Calculated properties

[DFT-PBE] orthorhombic MoSi6W2 (space group #21) (remark: doubtful: it includes the strain energy of another functional's geometry): energy of formation = -0.3 eV per atom
[DFT-PBE] rhombohedral AlGaO6Sc2 (space group #146): mean electron mass = 0.77 electron masses
[PET-MAD-S 1.6 (machine-learned potential)] orthorhombic PdSSe (space group #29), (100) slab, 5.8 Å film: surface energy = 0.5 J/m²
[HSE06@PBE] rhombohedral Al2O3 (space group #160): calculated widest gap near the Fermi level = 5.959 eV, calculated gap between filled and empty levels = 5.959 eV [expt.: Al2O3 (phase not stated): band gap 8.85 eV (perpendicular orientation)]
[r²SCAN+D3(BJ)] monoclinic Mo4S3Se3Te2 (space group #6): lattice constant a = 5.724 Å, lattice constant b = 3.305 Å, lattice constant c = 13.00 Å
[DFT-PBEsol] monoclinic AgF4Li (space group #14), (001) slab, 8.1 Å film: mean distance to the nearest neighbour = 1.856 Å, distance between the film's outermost nuclei = 7.256 Å, shortest distance between two atoms = 1.789 Å
[DFT-PBE] monoclinic Pb3Se2Te (space group #11), (010) slab, 4.4 Å film: ionization potential = 4.7 eV
[DFT-PBE] cassiterite (O2Sn), neutral oxygen self-interstitial (O_i), 24-atom cell, Sn-rich: defect formation energy = 4.9 eV